monoclinic HfO2, S–F defect pair (S_{O}–F_{O}), charge 0, spin 1/2, on the O site with 3 Hf at a mean 2.08 Å and the O site with 3 Hf at a mean 2.08 Å, about C1 symmetry, nucleus: Hf with 7 O at 2.05 to 2.26 Å, 3.17 Å from the atom with the most spin by HSE06 (remark: this charge is never the stable one) → Voronoi atomic spin population ρ 0.140 electrons, PAW-sphere s spin population of the atom 0.001 electrons, spin-up minus spin-down p occupation in the atom's PAW sphere 0.002 electrons, atomic d spin population ρd (PAW sphere) 0.119 electrons
zircon-type HfSiO4, Y–F defect pair (Y_{Hf}–F_{O}), charge -1, spin 1/2, about Cs symmetry, nucleus: Y with 7 O at 2.20 to 2.37 Å and 1 F at 2.34 Å, part of the defect, 4.19 Å from the atom with the most spin by HSE06 (remark: this charge is never the stable one) → Voronoi atomic spin population ρ 0.000 electrons